collision-limit rate theory on PW6B95-D3(BJ)//ωB97X-D3(BJ) run on gas-phase conversion of ScCl3 to Sc(PH2)Cl2 via protonolysis by PH3 with release of HCl (remark: the same calculation in ωB97M-V missed its lab check on rates; no saddle was found, and the real rate may be far lower) finished: log10 rate constant (upper bound, cm3 molecule-1 s-1, 100 °C, high-P limit) = -30.2, log10 rate constant (upper bound, cm3 molecule-1 s-1, 200 °C, high-P limit) = -25.5, log10 rate constant (upper bound, cm3 molecule-1 s-1, 300 °C, high-P limit) = -22.4, log10 rate constant (upper bound, cm3 molecule-1 s-1, 400 °C, high-P limit) = -20.3
collision-limit rate theory on CCSD(T)//ωB97X-D3(BJ) run on metathesis reaction InHCl2 + BH3 → InH2Cl + BH2Cl in the gas phase (remark: not checked against measurements; no saddle was found, and the real rate may be far lower) finished: log10 rate constant (upper bound, cm3 molecule-1 s-1, 100 °C, high-P limit) = -10.6, log10 rate constant (upper bound, cm3 molecule-1 s-1, 200 °C, high-P limit) = -10.2, log10 rate constant (upper bound, cm3 molecule-1 s-1, 300 °C, high-P limit) = -10.0, log10 rate constant (upper bound, cm3 molecule-1 s-1, 400 °C, high-P limit) = -9.8
collision-limit rate theory on r2SCAN-D4//ωB97X-D3(BJ) run on metathesis reaction AlH2(CH3) + BH3 → AlH3 + BH2CH3 in the gas phase (remark: not checked against measurements; no saddle was found, and the real rate may be far lower; the pair may be trapped as a complex) finished: log10 rate constant (upper bound, cm3 molecule-1 s-1, 100 °C, high-P limit) = -9.2, log10 rate constant (upper bound, cm3 molecule-1 s-1, 200 °C, high-P limit) = -9.1, log10 rate constant (upper bound, cm3 molecule-1 s-1, 300 °C, high-P limit) = -9.1, log10 rate constant (upper bound, cm3 molecule-1 s-1, 400 °C, high-P limit) = -9.1
collision-limit rate theory on PW6B95-D3(BJ)//ωB97X-D3(BJ) run on gas-phase conversion of WO(NH2)F3 to WO(NH2)2F2 via protonolysis by NH3 with release of HF (remark: the same calculation in ωB97M-V missed its lab check on rates; no saddle was found, and the real rate may be far lower) finished: log10 rate constant (upper bound, cm3 molecule-1 s-1, 100 °C, high-P limit) = -15.6, log10 rate constant (upper bound, cm3 molecule-1 s-1, 200 °C, high-P limit) = -14.3, log10 rate constant (upper bound, cm3 molecule-1 s-1, 300 °C, high-P limit) = -13.5, log10 rate constant (upper bound, cm3 molecule-1 s-1, 400 °C, high-P limit) = -12.9
collision-limit rate theory on ωB97M-V//ωB97X-D3(BJ) run on metathesis reaction Sc(CH3)Br2 + Al(CH3)3 → Sc(CH3)2Br + Al(CH3)2Br in the gas phase (remark: not checked against measurements; no saddle was found, and the real rate may be far lower; the pair may be trapped as a complex) finished: log10 rate constant (upper bound, cm3 molecule-1 s-1, 100 °C, high-P limit) = -16.4, log10 rate constant (upper bound, cm3 molecule-1 s-1, 200 °C, high-P limit) = -14.7, log10 rate constant (upper bound, cm3 molecule-1 s-1, 300 °C, high-P limit) = -13.5, log10 rate constant (upper bound, cm3 molecule-1 s-1, 400 °C, high-P limit) = -12.7
collision-limit rate theory on PBE0-D3(BJ)//ωB97X-D3(BJ) run on the gas-phase ligand exchange WH3Cl2 + BH3 → WH4Cl + BH2Cl (remark: not checked against measurements; no saddle was found, and the real rate may be far lower; the pair may be trapped as a complex; strong spin-orbit coupling is left out) finished: log10 rate constant (upper bound, cm3 molecule-1 s-1, 100 °C, high-P limit) = -15.6, log10 rate constant (upper bound, cm3 molecule-1 s-1, 200 °C, high-P limit) = -14.0, log10 rate constant (upper bound, cm3 molecule-1 s-1, 300 °C, high-P limit) = -13.0, log10 rate constant (upper bound, cm3 molecule-1 s-1, 400 °C, high-P limit) = -12.2
collision-limit rate theory on r2SCAN-D4//ωB97X-D3(BJ) run on the gas-phase ligand exchange TiHF3 + BH3 → TiH2F2 + BH2F (remark: not checked against measurements; no saddle was found, and the real rate may be far lower; the pair may be trapped as a complex) finished: log10 rate constant (upper bound, cm3 molecule-1 s-1, 100 °C, high-P limit) = -19.4, log10 rate constant (upper bound, cm3 molecule-1 s-1, 200 °C, high-P limit) = -17.0, log10 rate constant (upper bound, cm3 molecule-1 s-1, 300 °C, high-P limit) = -15.5, log10 rate constant (upper bound, cm3 molecule-1 s-1, 400 °C, high-P limit) = -14.4
collision-limit rate theory on ωB97M-V//ωB97X-D3(BJ) run on metathesis reaction MoH(O)2Cl + BH3 → MoH2(O)2 + BH2Cl in the gas phase (remark: not checked against measurements; no saddle was found, and the real rate may be far lower; the pair may be trapped as a complex) finished: log10 rate constant (upper bound, cm3 molecule-1 s-1, 100 °C, high-P limit) = -15.7, log10 rate constant (upper bound, cm3 molecule-1 s-1, 200 °C, high-P limit) = -14.3, log10 rate constant (upper bound, cm3 molecule-1 s-1, 300 °C, high-P limit) = -13.3, log10 rate constant (upper bound, cm3 molecule-1 s-1, 400 °C, high-P limit) = -12.7
collision theory for hard spheres 5 Å across run on gas-phase conversion of InF2I to InFI2 via protonolysis by HI with release of HF (remark: not checked against measurements; no saddle was found, and the real rate may be far lower) finished: log10 rate constant (upper bound, cm3 molecule-1 s-1, 100 °C, high-P limit) = -9.6, log10 rate constant (upper bound, cm3 molecule-1 s-1, 200 °C, high-P limit) = -9.6, log10 rate constant (upper bound, cm3 molecule-1 s-1, 300 °C, high-P limit) = -9.5, log10 rate constant (upper bound, cm3 molecule-1 s-1, 400 °C, high-P limit) = -9.5
collision-limit rate theory on PBE0-D3(BJ)//ωB97X-D3(BJ) run on gas-phase protolytic ligand exchange between InF3 and (CH3)2NNH2 forming In(CH3N(CH3)NH)F2 and HF (remark: the same calculation in ωB97M-V missed its lab check on rates; no saddle was found, and the real rate may be far lower; the pair may be trapped as a complex) finished: log10 rate constant (upper bound, cm3 molecule-1 s-1, 100 °C, high-P limit) = -11.0, log10 rate constant (upper bound, cm3 molecule-1 s-1, 200 °C, high-P limit) = -10.9, log10 rate constant (upper bound, cm3 molecule-1 s-1, 300 °C, high-P limit) = -10.8, log10 rate constant (upper bound, cm3 molecule-1 s-1, 400 °C, high-P limit) = -10.7
collision-limit rate theory on ωB97M-V//ωB97X-D3(BJ) run on the gas-phase reaction Hf(CH3O)3Cp + cyclo[NHSiH2NHSiH2] → Hf(NHSiH2NHSiH2OCH3)(CH3O)2Cp, second reactant: a molecular model of a silazane ring of two Si; surface modeled: silicon nitride (remark: not checked against measurements; no saddle was found, and the real rate may be far lower; the new group bends back onto the metal, which a surface may not allow; a structure keeps a stray imaginary mode; a second search found a slower path, over a saddle) finished: log10 rate constant (upper bound, cm3 molecule-1 s-1, 100 °C, high-P limit) = -9.6, log10 rate constant (upper bound, cm3 molecule-1 s-1, 200 °C, high-P limit) = -9.5, log10 rate constant (upper bound, cm3 molecule-1 s-1, 300 °C, high-P limit) = -9.5, log10 rate constant (upper bound, cm3 molecule-1 s-1, 400 °C, high-P limit) = -9.5
collision-limit rate theory on r2SCAN-D4//ωB97X-D3(BJ) run on metathesis reaction TaH3I2 + BH3 → TaH4I + BH2I in the gas phase (remark: not checked against measurements; no saddle was found, and the real rate may be far lower; the pair may be trapped as a complex) finished: log10 rate constant (upper bound, cm3 molecule-1 s-1, 100 °C, high-P limit) = -25.5, log10 rate constant (upper bound, cm3 molecule-1 s-1, 200 °C, high-P limit) = -21.9, log10 rate constant (upper bound, cm3 molecule-1 s-1, 300 °C, high-P limit) = -19.5, log10 rate constant (upper bound, cm3 molecule-1 s-1, 400 °C, high-P limit) = -17.8
collision-limit rate theory on r2SCAN-D4//ωB97X-D3(BJ) run on the gas-phase ligand exchange Ta(CH3)4Cl + Al(CH3)3 → Ta(CH3)5 + Al(CH3)2Cl (remark: not checked against measurements; no saddle was found, and the real rate may be far lower) finished: log10 rate constant (upper bound, cm3 molecule-1 s-1, 100 °C, high-P limit) = -11.7, log10 rate constant (upper bound, cm3 molecule-1 s-1, 200 °C, high-P limit) = -11.1, log10 rate constant (upper bound, cm3 molecule-1 s-1, 300 °C, high-P limit) = -10.7, log10 rate constant (upper bound, cm3 molecule-1 s-1, 400 °C, high-P limit) = -10.5
collision-limit rate theory on PW6B95-D3(BJ)//ωB97X-D3(BJ) run on gas-phase ligand exchange Ti(CH3CH(CH3)O)4 + Al(CH3)3 → Ti(CH3CH(CH3)O)3(CH3) + Al(CH3CH(CH3)O)(CH3)2 (remark: not checked against measurements; no saddle was found, and the real rate may be far lower; the pair may be trapped as a complex) finished: log10 rate constant (upper bound, cm3 molecule-1 s-1, 100 °C, high-P limit) = -10.3, log10 rate constant (upper bound, cm3 molecule-1 s-1, 200 °C, high-P limit) = -10.0, log10 rate constant (upper bound, cm3 molecule-1 s-1, 300 °C, high-P limit) = -9.7, log10 rate constant (upper bound, cm3 molecule-1 s-1, 400 °C, high-P limit) = -9.6
collision-limit rate theory on r2SCAN-D4//ωB97X-D3(BJ) run on the gas-phase ligand exchange CuI + BCl3 → CuCl + BCl2I (remark: not checked against measurements; no saddle was found, and the real rate may be far lower) finished: log10 rate constant (upper bound, cm3 molecule-1 s-1, 100 °C, high-P limit) = -18.8, log10 rate constant (upper bound, cm3 molecule-1 s-1, 200 °C, high-P limit) = -16.7, log10 rate constant (upper bound, cm3 molecule-1 s-1, 300 °C, high-P limit) = -15.3, log10 rate constant (upper bound, cm3 molecule-1 s-1, 400 °C, high-P limit) = -14.3
collision theory for hard spheres 5 Å across run on the gas-phase protolysis Sb(N(CH3)2)3 + HCOOH → Sb(N(CH3)2)2(HCOO) + HN(CH3)2 (remark: not checked against measurements; no saddle was found, and the real rate may be far lower) finished: log10 rate constant (upper bound, cm3 molecule-1 s-1, 100 °C, high-P limit) = -9.5, log10 rate constant (upper bound, cm3 molecule-1 s-1, 200 °C, high-P limit) = -9.4, log10 rate constant (upper bound, cm3 molecule-1 s-1, 300 °C, high-P limit) = -9.4, log10 rate constant (upper bound, cm3 molecule-1 s-1, 400 °C, high-P limit) = -9.3